Computed values

Pt2LaSi in R-3m, rhombohedral | PET-MAD-S 1.6 (machine-learned potential) | atomic volume 20 Å^3/atom
ZnNi2Ge in Fm-3m, cubic, at a pressure of 3 GPa | PBEsol | atomic volume 12 Å^3/atom